DFT results

DFT (r2SCAN) gives CaBePu₂N₄ (space group Cmcm) a ρ × λ (worst axis) of 187 ×10⁻¹⁶ Ω m² and a degree of transport spin polarisation of 100 %.

DFT (r2SCAN) gives La₃Pd₇P₄ (space group C2/m) a ρ × λ (worst axis) of 49.6 ×10⁻¹⁶ Ω m².